First-principles data

B6 Cr1 Ta4 Zr1 [P2/m, #10] by HSE06 hybrid DFT → cell volume per atom 11.8 Å^3/atom
C30H18 [C2/c, #15], at a pressure of 2 GPa by HSE06+D3 → theoretical band gap E_g 1.63 eV
Al1 Fe4 Hf1 [F-43m, #216], uudd state by DFT (PBEsol) → mean NN distance 2.500 angstrom
PbSnSb2O8 [C2/m] by DFT (PBEsol) → cell volume per atom 13.8 Å^3/atom